Calculated properties

| compound | system | functional | remark | result |
|---|---|---|---|---|
| bare α-Al2O3(0001) | surface O atom (bonded to 3 Al, and to Zr of the adsorbate; 0.1 Å below the adsorbate-free surface's top heavy atom; O-Al 1.82 to 2.02 Å, O-adsorbate Zr 2.14 Å; one of 2 alike) beside intact adsorbed ZrCl4, coverage 0.73 per nm² | PBEsol ΔSCF on r2SCAN+rVV10 geometries | its lab check passed, but had no case like this | O 1s core ionization energy (relative to the vacuum level of the surface with no adsorbate, calibrated using one experimental peak) 536.49 eV; XPS chemical shift of O 1s from the substrate component 1.03 eV |
| a-InGaZnO4 (low density, 5.24 g/cc) | In atom (with a share of the trapped electrons; neighbours O at 2.08, 2.21 and 2.25 Å; nearest metal Zn at 2.66 Å; 2.96 Å from the defect) at interstitial H (charge -1; as a hydroxyl; nearest metals Ga at 2.5 Å, In at 2.6 Å, In at 2.9 Å, Ga at 2.9 Å and In at 3.0 Å) | r2SCAN | a learned potential made the glass; metals trap two of the electrons, and in HSE06 such forms are almost never as stable as charge +1; includes a lasting rearrangement of the glass | gain ΔN_s in sphere-integrated s-state occupation, referenced to the same atom in the defect-free system 0.16 |
| Mo((CH3)3CN)2(N(CH3)2)2 adsorbed on Si-terminated Mo3Si(110) | - | optB88-vdW//rev-vdW-DF2 | the same calculation in rev-vdW-DF2 missed its lab check on binding energies | harmonic Gibbs free energy of adsorption at 10 Pa and 200 °C -1.18 eV; harmonic Gibbs free energy of adsorption at 10 Pa and 300 °C -0.77 eV; harmonic Gibbs free energy of adsorption at 10 Pa and 400 °C -0.37 eV |
| bare Ir(111) | Cl atom (bonded to Hf, and to Ir of the surface; one of 3 alike) of intact adsorbed HfCl4, coverage 0.98 per nm² | RPBE ΔSCF on r2SCAN+rVV10 geometries | not checked against measurements | Cl 2p3/2 XPS chemical shift referenced to Cl bonded to Hf in the free HfCl4 molecule after addition of the adsorbate-free surface's work function -2.27 eV |